{"formula": "Ra₂FeTaO₆", "sg": "Fm3̄m", "case": "neutral O monovacancy (V_O), relative to the pure elements, supercell of 40 atoms", "xc": "r2SCAN+rVV10", "remark": "not the ground state", "formation energy [eV]": 4.49}
{"formula": "Sc4Ga2CN", "sg": "P-3m1", "case": "neutral Ga-on-Sc antisite (next to 3 N), 32-atom cell, from the pure elements", "xc": "r²SCAN", "formation energy [eV]": 2.50}
{"formula": "Y5Rh2Pd", "sg": "Fmmm", "case": "neutral Pd vacancy, 32-atom cell, from the pure elements", "xc": "r²SCAN", "formation energy [eV]": 2.61}
{"formula": "ZrNi₄P₂", "sg": "P4₂/mnm", "case": "neutral Ni-on-P antisite (Ni_P), relative to the pure elements, supercell of 28 atoms", "xc": "HSE", "remark": "doubtful: it includes the strain energy of another functional's geometry", "formation energy [eV]": 3.58}